{"compound": "6H-zinc sulfide", "space_group": "P6_3mc", "system": "Sc substituting for Zn (site 2 of 3), 1 in 18", "method": "DSH", "cell spin magnetic moment [Bohr magnetons]": 1}
{"compound": "SnI2 (tin(II) iodide)", "space_group": "C2/m", "system": "S substituting for I (site 2 of 3), 1 in 18", "method": "rVV10", "remark": "doubtful", "cell spin magnetic moment [Bohr magnetons]": 0.108, "maximum local spin moment [Bohr magnetons]": 0.014}